First-principles data

non-crystalline Ga-Zn oxide of metal composition Ga:Zn = 2:1, O atom (bonded to 2 Ga and 1 Zn; 3.68 Å from the defect) at an O vacancy (charge +2; the missing O was bonded to 2 Ga and 1 Zn; nearest metals Zn at 1.9 Å, Ga at 1.9 Å, Ga at 3.0 Å, Zn at 3.3 Å and Ga at 3.5 Å) | LAK on r2SCAN geometries (remark: such values missed their lab check; a learned potential made the glass) | quadrupole coupling C_Q of ¹⁷O: 4.89 MHz
a-In–Ga–Zn–O with cation ratio In:Ga:Zn = 2:1:3, O atom (bonded to 1 In, 2 Ga and 1 Zn; 3.56 Å from the defect) at an O vacancy (charge +2; the missing O was bonded to 1 In, 1 Ga and 2 Zn; nearest metals Zn at 2.1 Å, Zn at 2.3 Å, In at 2.4 Å, Ga at 2.4 Å and Zn at 3.3 Å) | LAK on r2SCAN geometries (remark: such values missed their lab check; a learned potential made the glass) | quadrupole coupling C_Q of ¹⁷O: 2.14 MHz
non-crystalline Ga-Zn oxide of metal composition Ga:Zn = 1:5, O atom (bonded to 4 Zn at 1.96 to 2.03 Å) (the 2nd highest in coupling of 3 such), melt-quench model no. 7, without defects | DFT (r2SCAN) (remark: such values missed their lab check; a learned potential made the glass) | quadrupole coupling C_Q of ¹⁷O: -2.32 MHz | field-gradient asymmetry η: 0.75
amorphous In-Zn oxide (In:Zn = 1:2), O atom (bonded to 1 In and 3 Zn; 3.99 Å from the defect) at an O vacancy holding two H (charge +2; as one H on metal and a hydroxyl; the missing O was bonded to 2 In and 2 Zn; nearest metals In at 2.1 Å, Zn at 2.1 Å, Zn at 2.4 Å, In at 2.8 Å and Zn at 3.0 Å) | DFT (r2SCAN) (remark: such values missed their lab check; a learned potential made the glass) | quadrupole coupling C_Q of ¹⁷O: -2.10 MHz | field-gradient asymmetry η: 0.68
a-In–Ga–Zn–O with cation ratio In:Ga:Zn = 4:1:1, O atom (bonded to 1 In, 2 Ga and 1 Zn; 3.85 Å from the defect) at interstitial H (charge -1; as a hydroxyl; nearest metals Zn at 2.4 Å, In at 2.6 Å, In at 2.7 Å, In at 3.0 Å and In at 3.3 Å) | HSE06 on r2SCAN geometries (remark: such values missed their lab check; a learned potential made the glass; metals trap two of the electrons, and in HSE06 such forms are almost never as stable as charge +1; includes a lasting rearrangement of the glass) | quadrupole coupling C_Q of ¹⁷O: 3.38 MHz
non-crystalline Ga-Zn oxide of metal composition Ga:Zn = 1:1, O atom (bonded to 1 Ga and 3 Zn; to 1 Ga and 2 Zn without the defect; 2.04 Å from the defect) at interstitial H (charge -1; as a hydroxyl; nearest metals Ga at 2.5 Å, Zn at 2.6 Å, Zn at 2.8 Å, Zn at 2.8 Å and Ga at 3.1 Å) | HSE06 on r2SCAN geometries (remark: such values missed their lab check; a learned potential made the glass; metals trap two of the electrons; includes a lasting rearrangement of the glass) | quadrupole coupling C_Q of ¹⁷O: 6.01 MHz
amorphous In-Ga-Zn oxide (In:Ga:Zn = 1:4:1), O atom (bonded to 3 Ga; 2.63 Å from the defect) at an O vacancy (charge 0; the missing O was bonded to 3 Ga; nearest metals Ga at 1.4 Å, Ga at 1.7 Å, Ga at 2.0 Å, Ga at 3.3 Å and Ga at 3.7 Å) | LAK on r2SCAN geometries (remark: such values missed their lab check; a learned potential made the glass; includes a lasting rearrangement of the glass) | quadrupole coupling C_Q of ¹⁷O: 4.45 MHz
a-In–Ga–Zn–O with cation ratio In:Ga:Zn = 3:2:1, O atom (bonded to 2 In and 2 Ga; 3.44 Å from the defect) at an O vacancy (charge 0; the missing O was bonded to 2 In, 1 Ga and 1 Zn; nearest metals Zn at 1.5 Å, Ga at 1.7 Å, In at 2.2 Å, In at 2.7 Å and In at 3.2 Å) | DFT (r2SCAN) (remark: such values missed their lab check; a learned potential made the glass) | quadrupole coupling C_Q of ¹⁷O: 3.23 MHz | field-gradient asymmetry η: 0.51